Simulation summary

We ran DD-PBE0 on HSE06 geometries on the Zr-Y pair (Zr$_\text{Hf}$–Y$_\text{Hf}$) in hafnium oxide (HfO$_{2}$) [Pca2$_{1}$, orthorhombic] (charge 0, spin 1/2, about C1 symmetry, nucleus: Hf with 7 O at 2.02 to 2.22 Å, 2.2 Å from the atom with the most spin) (remark: the electron may be partly the host's own; the isotropic part lacks core polarization) and found that its isotropic ¹⁷⁷Hf hyperfine coupling a is -21.5 MHz and its axial ¹⁷⁷Hf hyperfine coupling b (A∥ = a + 2b) is -0.73 MHz.